HSE06 run on w-BN finished: calculated band gap = 6.69 eV [observed: BN (hexagonal, P63/mmc): band gap = 5.8 eV (direct)]
r²SCAN0 run on ScYN2 (P4/mmm) finished: calculated band gap = 1.93 eV
PBEsol0 run on B20 CoSi (P213) (remark: doubtful: the run may have ended in a false, metastable or unconverged electronic or spin state) finished: calculated band gap = 0.80 eV
PBEsol run on Ta3WSe8 (Cmmm) finished: calculated band gap = 0.00 eV
HSE03 run on SrPbTi2O6 (P4/mmm), -1% biaxial strain in the (001) plane finished: calculated band gap = 2.93 eV [observed: Pb0.5Sr0.5TiO3 (alloy): optical gap = 3.55 eV (film)]
PBE run on Ba3Sr3Ge2S2 (P-4m2), on the lattice of Ba3Sr3Pb2S2 finished: calculated band gap = 0.00 eV
HSE06@PBE run on anhydrite (CaSO4), -1.6% biaxial strain in the (001) plane finished: calculated band gap = 8.24 eV
PBE run on Li4Fe3CoO8 (R-3m), +1% uniaxial strain along [0001] finished: calculated band gap = 0.00 eV
GFN1-xTB (tight binding) run on Ge3Si5 (Cm), at 4 GPa (remark: doubtful: the gap is so narrow that the bands may be crossed or inverted) finished: calculated band gap = 0.13 eV
r²SCAN run on rock-salt ZrC, +1.6% biaxial strain in the (110) plane finished: calculated band gap = 0.00 eV
LDA run on CdHgZn6S8 (P3m1) finished: calculated band gap = 0.68 eV
HSE06 run on Hf2S2SeTe (P3m1) finished: calculated band gap = 0.00 eV
GW (G0W0 from PBEsol) run on SiGe (R-3m) finished: calculated band gap = 0.93 eV [observed: Si0.5Ge0.5 (alloy, amorphous): optical gap = 1.45 eV (film, hydrogenated a-Si,Ge:H, about 50 at.% Ge, glow discharge, Tauc plot)]
PBE run on Li4InVO6 (Cm), +1% biaxial strain in the (001) plane, other dimensions held finished: calculated band gap = 2.56 eV
PBE0 run on cubic Sc2O3 (Ia-3) finished: calculated band gap = 6.41 eV [observed: band gap = 6.3 eV (bixbyite)]
GW (G0W0 from PBEsol) run on Li3As (P63/mmc) finished: calculated band gap = 1.28 eV
PBE run on WVSSe3 (P3m1), on the lattice of WMoSSe3 finished: calculated band gap = 0.00 eV
GW (G0W0 from PBE) run on SrCaF4 (P4/nmm) finished: calculated band gap = 10.35 eV
PBE+D3(BJ) run on Ga2S2Se (P-3m1), at 1 GPa finished: calculated band gap = 0.00 eV
HSEsol run on YScAl2O6 (P-3m1), on the lattice of YLuAl2O6 finished: calculated band gap = 5.21 eV
rev-vdW-DF2 run on MgGeO2 (C2/m) finished: calculated band gap = 2.23 eV
GFN1-xTB (tight binding) run on Si2CGe (Pmn2_1) (remark: doubtful: it relaxed to a cell whose proportions differ from the given one's by over 8%) finished: calculated band gap = 0.00 eV
PBEsol run on MgCdGe2P4 (I-4), +2.4% biaxial strain in the (001) plane finished: calculated band gap = 1.11 eV
PBEsol run on V2TaNbC4 (C2/m) finished: calculated band gap = 0.00 eV